Computed values

formula	symmetry	case	functional	remark	result
tantalum mononitride	No. 225	freestanding NW (wire axis ∥ [110], D = 0.42 nm), 4-atom Ta<sub>2</sub>N<sub>2</sub> repeat unit, competing spin configuration, largest moment 0.23 μB, sum of moments 0.47 μB	PBEsol on rescaled r2SCAN geometries	not checked against measurements; another spin state competes	specific ballistic conductance G<sub>b</sub>/A along the wire axis at T = 300 K 1.82 ×10¹⁵ S/m²
substoichiometric polar Pca2_1 Hf<sub>0.5</sub>Zr<sub>0.5</sub>O<sub>2</sub> with uncompensated oxygen vacancies occupying 1.56% of the O sublattice	-	epitaxially strained to the (111) plane of the polar phase at -2% biaxial strain, in its own lowest-energy orientation, single Hf<sub>16</sub>Zr<sub>16</sub>O<sub>63</sub> SQS	r2SCAN+rVV10	not checked against measurements	total energy relative to the ferroelectric orthorhombic (Pca2_1) film -0.3 meV per formula unit
hydroxylated wurtzite ZnO(0001) with 5.6 bridging OH/nm²	-	reaction O-H* + SiH(NMe2)3 → O-SiH(NMe2)2* + HNMe2 (first ligand exchange), cell cross-section 1.08 nm² parallel to the surface	rev-vdW-DF2//r2SCAN+rVV10	not checked against measurements; a more strongly bound state lies off this path; the polar slab has an unscreened field	E<sub>ads</sub> before reaction (negative = bound) -0.95 eV
quartz (silicon dioxide)	No. 154	complex of a P-for-Si substitution and an O self-interstitial (P<sub>Si</sub>–O<sub>i</sub>), spin state with total moment 1 μB for defect charge 0 and 0 μB for defect charge -1, metastable form of the defect at charge -1	HISS	such barriers missed their lab check, and real ones can be far lower	classical barrier to electron trapping by the defect in charge state 0, from configuration-coordinate curves 1.15 eV; activation barrier for capture of an electron at charge 0, Marcus model 1.15 eV; non-radiative hole-capture barrier by Marcus theory, starting from charge state -1 1.07 eV
solid C16H41N3Si3 (SMILES CC(C)N=C(N(C(C)C)[Si](C)(C)C)N([Si](C)(C)C)[Si](C)(C)C)	-	molecular crystal, space group P-1, 2 formula units per primitive cell	r2SCAN+rVV10//rev-vdW-DF2	the same calculation in rev-vdW-DF2 missed its lab check on differences between like compounds; melting and decomposition are ignored	log₁₀[p<sub>vap</sub>(25 °C)/Pa] -3.1; log₁₀[p<sub>vap</sub>(100 °C)/Pa] 0.8; log₁₀[p<sub>vap</sub>(150 °C)/Pa] 2.6; log₁₀[p<sub>vap</sub>(200 °C)/Pa] 4.1; sublimation point at 1 Torr 408 K
hydroxylated monoclinic HfO2(001), with 7.6 bridging OH per nm²	-	reaction O-H* + O-SiH(NMe2)2* → (O)2SiH(NMe2)* + HNMe2 (later ligand exchange; following O-H* + SiH(NMe2)3 → O-SiH(NMe2)2* + HNMe2; the grafted Si is bonded to one O of the surface), 1.06 nm² cell	rev-vdW-DF2//r2SCAN+rVV10	not checked against measurements; the by-product is still bonded	reaction energy to the adsorbed products, before desorption 0.25 eV; ΔE<sub>des</sub> (gaseous product) 0.67 eV
Au diffusion along the Σ11 (113)[1-10] symmetric tilt grain boundary in fcc Ir	-	-	RPBE	the same calculation in r2SCAN missed its lab check	segregation energy relative to the most stable site in bulk Ir (negative = favourable) -0.42 eV
amorphous mixed oxide of indium, gallium and zinc in the atomic proportions 1:2:1	-	O atom (bonded to 2 In, 1 Ga and 1 Zn; 2.76 Å from the defect) at an O vacancy holding two H (charge 0; as two H on metals; the missing O was bonded to 1 In, 1 Ga and 1 Zn; nearest metals Zn at 1.8 Å, Ga at 2.1 Å, In at 2.6 Å, Ga at 3.1 Å and Ga at 3.2 Å)	r2SCAN	such values missed their lab check; a learned potential made the glass	C_Q(¹⁷O) 4.57 MHz; EFG asymmetry parameter η 0.18
acetic acid adsorbed on hydroxylated monoclinic ZrO2(-111), with 2.3 terminal OH, 2.3 bridging OH and 2.3 H2O per nm²	-	coverage 0.75 per nm², intact	r2SCAN+rVV10	at best metastable, as a reacted form is lower in r2SCAN+rVV10	shortest interfacial O-Zr bond, adsorbate O to substrate Zr 2.30 Å; shortest H-bond length, O-H···O, measured from the adsorbate's H to the acceptor O 1.41 Å; largest change in oxygen-hydrogen bond length on adsorption 0.097 Å; largest change in carbon-oxygen bond length on adsorption -0.069 Å; largest change in carbon-hydrogen bond length on adsorption -0.004 Å
HCl/GeO<sub>2</sub>(110) (rutile, 5.6 molecules nm⁻² adsorbed on the clean surface)	-	reaction HCl(g) → HCl(surface, split or whole), simulation cell with a 1.07 nm² cross-section parallel to the surface	RPBE//r2SCAN+rVV10	not checked against measurements; sensitive to the slab's thickness	mean ΔE<sub>rxn</sub> from zero up to this coverage -0.38 eV; incremental reaction energy, averaged from 3.7 per nm² up to this coverage 0.23 eV
Mo thermal ALD on Mo(111) with MoOCl<sub>4</sub> as the precursor and HCOOH as the co-reactant	-	doses: 10 Pa for 2 s then 100 Pa for 10 s, with 5 s purges	a mean-field microkinetic model on r2SCAN+rVV10//rev-vdW-DF2 (worse than guessing on published processes)	this model missed its lab check; a real surface may go on oxidising; saturation is unsure, as dense layers rebuild the surface; no growth of Mo, with solid MoO2 favoured; that may be false, as this functional puts deposition too far uphill	net Mo deposition per ALD cycle at 200 °C 0.00 atoms/nm²
HfSiO4	I41/amd	Cu on Hf's site, net spin 3 μB at charge 0 and 2 μB at charge -1	HSE06 + one-dimensional multiphonon theory	the same atoms are lower as another defect; the spin is unsure; from an extrapolated curve; near or past the s-wave limit, so it only shows fast capture; such values missed their lab check badly, and real capture can be far faster	direct multiphonon hole capture cross-section at 300 K, charge state -1 1.1e-13 cm²; direct multiphonon hole capture cross-section at 150 K, charge state -1 2.2e-13 cm²; direct multiphonon hole capture cross-section at 450 K, charge state -1 7e-14 cm²; direct multiphonon hole capture coefficient at 300 K for the defect in charge state -1 6.7e-07 cm³/s; E<sub>a</sub>(σ<sub>p</sub>) near 300 K, q = -1 before capture -0.03 eV
p(2×2)-O on Ru(0001) at a quarter monolayer in hcp hollows	-	band of the rock of CH3 bonded to Si (mixed with the antisymmetric Si-C stretch of CH3 bonded to Si; the 3rd highest in wavenumber of 3 such; 3 modes per cell) at the reacting site after the step SiMe3(NMe2) → SiMe3* + NMe2*, cell covering 1.0 square nanometres	PBEsol	such values missed their lab check in r2SCAN+rVV10; the product may have lower forms	ω<sub>harm</sub> (intensity-weighted mean) 654 cm-1
H-terminated Si(100)-(2×1) with one H per dimer atom	-	reaction Si-H* + Zr(MeCp)2Me(OMe) → Si-Zr(MeCp)2(OMe)* + CH4 (ligand exchange on a hydrogen-ended surface), calculated in a cell of 1.18 square nanometers	transition-state theory on HSE06-D3(BJ)//r2SCAN+rVV10 with a ωB97M-V cluster correction	not checked against measurements; crowded by its periodic images	log10 of the rate constant (s⁻¹) for reaction from the adsorbed state at 100 °C -7.5; log10 of the rate constant (s⁻¹) for reaction from the adsorbed state at 200 °C -3.2; log10 of the rate constant (s⁻¹) for reaction from the adsorbed state at 300 °C -0.4; log10 of the rate constant (s⁻¹) for reaction from the adsorbed state at 400 °C 1.6
4H-SiC(0001), with one OH on each top Si atom	-	ordered monolayer of the aminosilane C16H37NSi (O-H* + R-SiMe2(NMe2) → O-SiMe2R* + HNMe2, R = dodecyl), areal density 2.44 nm⁻², 1-molecule supercell	r2SCAN+rVV10 on rev-vdW-DF2 geometries	not checked against measurements; on the hexagonally stacked one of this polytype's two terraces	monolayer formation energy per molecule from the uncoated substrate and the vapor (negative values favorable) -0.98 eV
amorphous gallium-zinc oxide (2:1 Ga:Zn)	-	H atom (neighbours Zn at 1.75 Å (which has 2 O), Ga at 1.82 Å (4 O), Zn at 2.19 Å (4 O); nearest O at 2.32 and 2.37 Å) at an O vacancy with one H 2.3 Å away (charge -1; as H on metal; the missing O was bonded to 2 Ga and 1 Zn; the metals nearest to the vacant site are Zn at 1.2 Å, Ga at 1.7 Å, Ga at 2.5 Å, Ga at 3.0 Å and Ga at 3.1 Å)	HSE06 on r2SCAN geometries	such values missed their lab check, which had only other elements; a learned potential made the glass; metals trap two of the electrons	nuclear quadrupole coupling constant C_Q of ²H 0.038 MHz; EFG asymmetry parameter η 0.69